monoclinic Li$_2$CoN (No. 12) by r²SCAN → largest atomic moment 1.63 μB, magnetisation 0.00 T, lead of parallel spins over the best other order -72 meV per magnetic atom
tetragonal Mn$_4$VN$_5$ (No. 82) by r²SCAN → largest atomic moment 3.33 μB, magnetisation 0.00 T, lead of parallel spins over the best other order -226 meV per magnetic atom